DFT results

r²SCAN+rVV10 predicts that amorphous (SiO<sub>2</sub>)<sub>0.851</sub>(ZrO<sub>2</sub>)<sub>0.123</sub>(La<sub>2</sub>O<sub>3</sub>)<sub>0.026</sub> (remark: a learned potential made the glass; this method failed its lab check; its conductivities tend to be low) has a k<sub>AF</sub> (T = 100 K) of 0.424 W/(m K), a k<sub>AF</sub> (T = 150 K) of 0.567 W/(m K), a k<sub>AF</sub> (T = 200 K) of 0.665 W/(m K), a k<sub>AF</sub> (T = 250 K) of 0.736 W/(m K), a k<sub>AF</sub> (T = 400 K) of 0.867 W/(m K) and a k<sub>AF</sub> (T = 500 K) of 0.916 W/(m K). r²SCAN+rVV10 predicts that amorphous Si50B30K20 oxide (remark: a learned potential made the glass; this method failed its lab check; its conductivities tend to be low) has a k<sub>AF</sub> (T = 600 K) of 0.766 W/(m K). r²SCAN+rVV10 gives amorphous Hf<sub>0.71</sub>Al<sub>0.22</sub>Ti<sub>0.07</sub>O<sub>1.89</sub> (remark: a learned potential made the glass; this method failed its lab check; its conductivities tend to be low) a k<sub>AF</sub> (T = 600 K) of 1.03 W/(m K). r²SCAN+rVV10 gives amorphous Ge<sub>0.89</sub>Ti<sub>0.11</sub>O<sub>x</sub> (remark: a learned potential made the glass; this method failed its lab check; its conductivities tend to be low) a k<sub>AF</sub> (T = 600 K) of 0.660 W/(m K). r²SCAN+rVV10 predicts that amorphous Sn<sub>0.8</sub>Hf<sub>0.15</sub>In<sub>0.05</sub>O<sub>1.98</sub> (remark: a learned potential made the glass; this method failed its lab check; its conductivities tend to be low) has a k<sub>AF</sub> (T = 100 K) of 0.432 W/(m K), a k<sub>AF</sub> (T = 150 K) of 0.582 W/(m K), a k<sub>AF</sub> (T = 200 K) of 0.690 W/(m K), a k<sub>AF</sub> (T = 250 K) of 0.768 W/(m K), a k<sub>AF</sub> (T = 400 K) of 0.892 W/(m K) and a k<sub>AF</sub> (T = 500 K) of 0.930 W/(m K). r²SCAN+rVV10 gives amorphous Ge32As28Se40 (remark: a learned potential made the glass; this method failed its lab check; its conductivities tend to be low) a k<sub>AF</sub> (T = 600 K) of 0.180 W/(m K). r²SCAN+rVV10 gives amorphous C53H47 at 1.506 g/cm³ (remark: a learned potential made the glass; this method failed its lab check; its conductivities tend to be low) a k<sub>AF</sub> (T = 100 K) of 0.299 W/(m K), a k<sub>AF</sub> (T = 150 K) of 0.423 W/(m K), a k<sub>AF</sub> (T = 200 K) of 0.519 W/(m K), a k<sub>AF</sub> (T = 250 K) of 0.595 W/(m K), a k<sub>AF</sub> (T = 400 K) of 0.749 W/(m K) and a k<sub>AF</sub> (T = 500 K) of 0.813 W/(m K). r²SCAN+rVV10 gives amorphous Ga<sub>0.85</sub>Si<sub>0.15</sub>O<sub>1.57</sub> (remark: a learned potential made the glass; this method failed its lab check; its conductivities tend to be low) a k<sub>AF</sub> (T = 100 K) of 0.468 W/(m K), a k<sub>AF</sub> (T = 150 K) of 0.623 W/(m K), a k<sub>AF</sub> (T = 200 K) of 0.724 W/(m K), a k<sub>AF</sub> (T = 250 K) of 0.794 W/(m K), a k<sub>AF</sub> (T = 400 K) of 0.904 W/(m K) and a k<sub>AF</sub> (T = 500 K) of 0.938 W/(m K). r²SCAN+rVV10 predicts that amorphous GaZnInO<sub>x</sub> (Ga:Zn:In = 50:27:23) (remark: a learned potential made the glass; this method failed its lab check; its conductivities tend to be low) has a k<sub>AF</sub> (T = 600 K) of 0.905 W/(m K). r²SCAN+rVV10 gives amorphous La<sub>0.88</sub>Ti<sub>0.12</sub>O<sub>1.56</sub> (remark: a learned potential made the glass; this method failed its lab check; its conductivities tend to be low) a k<sub>AF</sub> (T = 600 K) of 0.830 W/(m K). r²SCAN+rVV10 predicts that amorphous Ta<sub>0.82</sub>Si<sub>0.18</sub>O<sub>2.41</sub> (remark: a learned potential made the glass; this method failed its lab check; its conductivities tend to be low) has a k<sub>AF</sub> (T = 100 K) of 0.342 W/(m K), a k<sub>AF</sub> (T = 150 K) of 0.452 W/(m K), a k<sub>AF</sub> (T = 200 K) of 0.528 W/(m K), a k<sub>AF</sub> (T = 250 K) of 0.586 W/(m K), a k<sub>AF</sub> (T = 400 K) of 0.689 W/(m K) and a k<sub>AF</sub> (T = 500 K) of 0.725 W/(m K). r²SCAN+rVV10 predicts that amorphous silicon aluminum oxynitride (Al/(Si+Al) = 0.07, N/(N+O) = 0.91) (remark: a learned potential made the glass; this method failed its lab check; its conductivities tend to be low) has a k<sub>AF</sub> (T = 100 K) of 0.520 W/(m K), a k<sub>AF</sub> (T = 150 K) of 0.860 W/(m K), a k<sub>AF</sub> (T = 200 K) of 1.13 W/(m K), a k<sub>AF</sub> (T = 250 K) of 1.33 W/(m K), a k<sub>AF</sub> (T = 400 K) of 1.68 W/(m K) and a k<sub>AF</sub> (T = 500 K) of 1.80 W/(m K).